Crystal & Space group & Case & Theory & Result \\
\hline
tetragonal Fe2As & P4/nmm & (001)-oriented surface, 17.3 Å film & r2SCAN & average DOS within approximately ±0.2 eV of the Fermi level 0.738 states/eV per atom; spin polarization around the Fermi energy -21.50 %; largest local magnetic moment (spin contribution) 2.725 μB \\
vacancy-ordered double perovskite Cs2PtBr6 & - & (110)-oriented surface, 15.0 Å film & r²SCAN+D3(BJ)-ATM & conduction band minimum below the vacuum level 5.1 eV \\